Computed values

compound	space group	case	theory	remark	effective activation energy at 300 °C of diffusion by the Hf interstitial, formation plus migration (in the basal plane) [eV]
Al3Hf	I4/mmm	0.2 at.% excess Hf, D022 structure	PBEsol + dilute-defect thermodynamics	the same calculation in r2SCAN missed its lab check on diffusion in compounds; a lower path may exist	2.82